Q: What does r²SCAN give for Sc4Rh3Sn (space group P4/mmm, #123)?
A: The volume is 18 Å³ per atom.

Q: What does RPA, on RPBE's structures give for a (0001) slab of TaNbInC (space group P63/mmc, #194) (sites: 2)?
A: The adsorption energy of CO in the RPA is -0.04 eV.

Q: What does HSE06 give for TaIrSi (space group F-43m, #216)?
A: The computed least direct gap is 2.24 eV and the computed band gap with spin-orbit coupling is 1.42 eV.

Task: estimate the r²SCAN result for CdZnAsCl (space group Pna21, #33).
Answer: bulk modulus 35 GPa